DFT results

Calculations on Nb in place of one Si atom 4.5 Å below the Si-terminated CoSi2(111) surface with RPBE on rescaled rev-vdW-DF2 geometries (remark: the same calculation in rev-vdW-DF2 missed its lab check on pure metals; the thin clean slab is slightly more stable with its upper planes slid) yield a reaction energy ΔE for host + Nb(s) → Nb-substituted host + Si(s) of 0.45 eV and a segregation energy relative to the equivalent site 6.1 Å below the surface (negative if this site is favored) of 0.03 eV.